Simulation summary

Compound; Symmetry; Method; Result
C22H40N2O4; P-1, #2; r²SCAN+rVV10; "C 2p electron count per atom (filled states) 2.9; normalized first moment of the occupied C 2p projected density of states about the VBM -3.74 eV; H 1s electron count per atom (filled states) 0.7; normalized first moment of the occupied H 1s projected density of states about the VBM -4.04 eV; O 2p electron count per atom (filled states) 4.7; normalized first moment of the occupied O 2p projected density of states about the VBM -3.02 eV"
Co2P2O7; P21/c, #14; HSE06; calculated E_g^dir 4.94 eV
C26H26N2O3S; P1, #1; r²SCAN+rVV10; "DOS effective mass m_d* of the conduction band 10 m_0; effective density of states in the conduction band at room temperature 8e+20 per cm³; E_CB2 − E_CB1 0.78 eV; effective mass of a hole (m*_h) 18 m_0; density of states effective mass of holes 12 m_0; valence band effective density of states N_v at room temperature 1.1e+21 per cm³"
HfV3O9; Cc; r²SCAN+U; "avg. Bader vol. (Hf) 10.1 Å^3; avg. Bader vol. (V) 8.1 Å^3; avg. Bader vol. (O) 18.5 Å^3"
Ti2CoRhSb2; Pm, #6; r²SCAN shifted to the HSE06 gap; "refractive index (589 nm, nearly ⊥ ab plane) 6.34; refractive index n_b at 589 nm 6.33; refractive index at 589 nm in a direction 3° from the a axis 6.39"
C24H18CuN8O2; P-1, #2; HSE06; calculated E_g^dir 2.70 eV
Lu3TaO7; P-1, #2; r2SCAN; "hydrostatic pressure coefficient of the energy gap -14.4 meV/GPa; calculated change in band gap per unit volumetric strain 2.44 eV; calculated dE_g^dir/d ln V 2.32 eV; incompressibility K 170 GPa"
K2MgU2Te6; C2/m, #12; r²SCAN+rVV10; "occupied Te 5s band center relative to the Fermi level -10.56 eV; Te 5p electron count per atom (filled states) 4.6; occupied Te 5p band center relative to the Fermi level -2.14 eV"
Ti6IrAs2; P-62m, #189; r2SCAN; "d(log moment)/d(log volume) 13.0; incompressibility K 143 GPa"
AgMgInSe3; Cm, #8; r²SCAN+rVV10; ΔE_f -0.80 eV/atom
Rb3MoCl6; P-31c; r²SCAN+U+rVV10; magnetic polarization J 0.10 T
AgAlGeS4; I-4; r²SCAN + SOC; "valence-band spin-splitting energy 27 meV; CB spin splitting 0.00 meV"
γ-K2CO3; -; r2SCAN; "K 3p electron count per atom (filled states) 6.0; normalized first moment of the occupied K 3p projected density of states about the VBM -12.27 eV; C 2p electron count per atom (filled states) 1.4; normalized first moment of the occupied C 2p projected density of states about the VBM -5.71 eV; O 2p electron count per atom (filled states) 4.8; normalized first moment of the occupied O 2p projected density of states about the VBM -2.81 eV"
Li4AlSbO6; C2, #5; r2SCAN; "electron effective mass along the b axis 0.58 m_0; electron effective mass m* along a direction tilted 6° from the reciprocal axis a* 0.59 m_0; m_e* at 6° from c 0.89 m_0"
C16H12K2N4O22U; P-1, #2; r²SCAN+U; "ratio of bulk modulus to shear modulus 2.02; longitudinal sound velocity 3.53 km s⁻¹; shear sound velocity 1.93 km s⁻¹; average speed of sound 2.15 km s⁻¹; Debye temperature θ_D 284 K; κ_L,min 0.81 W/m·K"
Ca2ZnFeO6; R-3, #148; HSE06; calculated band gap E_g 0.00 eV